{"formula": "aqueous [NbOCl(OH)2(H2O)2]", "case": "octahedral, singlet", "xc": "B3LYP-D4/C-PCM with 12 explicit outer waters", "average niobium–chlorine bond length [Å]": 2.571, "average niobium–oxo bond length [Å]": 1.741, "mean Nb–OH bond distance [Å]": 1.917, "average niobium–water bond length [Å]": 2.319, "number of H-bonds donated by the solute to the outer waters": 6, "number of HOH···solute hydrogen bonds from the outer waters": 5}